Simulation summary

When HfCl4 adsorbed on bare θ-TaN(0001), ending in Ta (coverage 1.12 per nm², reacted: split into HfCl2 (on Ta) and 2 × Cl (on Ta), 2 Hf-Cl bonds opened) is calculated with vdW-DF2 (remark: the same calculation in r2SCAN+rVV10 missed its lab check; the surface is metastable, as it has a lower form; other products may be lower), the reactive adsorption energy from the gas (negative if exothermic) is -2.41 eV.
When [RuF3(OH)3]2− in water (octahedral, triplet) is calculated with ωB97M-V/SMD//B3LYP-D4 with no outer waters, the minimum Ru–F Wiberg bond order is 0.35, the largest Ru–F Wiberg bond order is 0.43, the WBI_min(Ru–OH) is 0.61 and the greatest Wiberg bond index from Ru to a hydroxido ligand is 0.66.
We ran RPBE//rev-vdW-DF2 on the reaction Ru(EtCp)2* + O* → Ru(EtCp)* + cyclo[C(CH2CH3)(O)CHCHCHCH]* on Ru(0001) precovered with 5.0 O per nm² (1.59 nm² cell) (remark: DFT didn't follow the whole path) and found that its ΔE‡ from the separately adsorbed reactants is 2.43 eV.
We ran RPBE on the Σ77 (645)[11-2] symmetric tilt grain boundary in CsCl-type RuAl (remark: not checked against measurements) and found that its work of separation per unit area is 3.60 J/m^2.
We ran transition-state theory on r2SCAN+rVV10 on the reaction O-H* + Hf(NMe2)4 → O-Hf(NMe2)3* + HNMe2 (Hf(NMe2)4 = tetrakis(dimethylamido)hafnium) at a full inhibitor layer of ethanol (bound by EtOH + OH* → C2H5O* + H2O; 4.1 per nm²), less one molecule per cell, on a-TiO2 with a surface OH coverage of 4.1 per nm² (1.46 nm² cell, gas at 10 Pa) (remark: not checked against measurements; one patch of a glass that a learned potential made; with estimated vibrations) and found that its log10 A (s⁻¹), reaction from the adsorbed state, 250 °C is 13.1 and its common logarithm of the forward reaction rate coefficient (per second, from the adsorbed state) at 250 °C is 1.2.
We ran detailed balance with unit sticking on rev-vdW-DF2 on Al(dmap)(CH3)2 adsorbed on Cu(111) (dmap: 1-dimethylamino-2-propoxide) (remark: this method missed its lab check on binding energies) and found that its log10 of the desorption rate constant in s⁻¹ at 200 °C is 8.3, its log10 of the desorption rate constant in s⁻¹ at 300 °C is 9.9 and its log10 of the desorption rate constant in s⁻¹ at 400 °C is 11.0.
When the reaction Ti(N(CH3)2)(NH2)(Cp)* + H* → Ti(NH2)(Cp)* + HN(CH3)2* on N/Ti-terminated TiN(100) is calculated with harmonic transition-state theory on r2SCAN+rVV10//rev-vdW-DF2 (remark: the same calculation in rev-vdW-DF2 missed its lab check on barriers; the saddle is only one stage's, and another may be higher; DFT didn't follow the whole path), the log10 of the forward rate constant in s⁻¹ at 200 °C, per site at unit coverages is -3.7, the log10 of the forward rate constant in s⁻¹ at 300 °C, per site at unit coverages is -0.8, the log10 of the forward rate constant in s⁻¹ at 400 °C, per site at unit coverages is 1.2 and the log10 of the backward rate constant in site⁻¹ s⁻¹ at 300 °C and unit coverages is 3.7.
When F atom adsorbed on the clean Ir(111) surface (coverage 0.98 per nm²) is calculated with r2SCAN+rVV10, the E_def,surf is 0.06 eV, the interaction energy of adsorbate and substrate frozen in their adsorbed geometries is -3.50 eV, the nonlocal correlation contribution to the adsorption energy (dispersion) is -0.08 eV, the change in zero-point energy upon adsorption is 0.05 eV and the maximum adsorbate vibrational wavenumber (harmonic approximation) is 519 1/cm.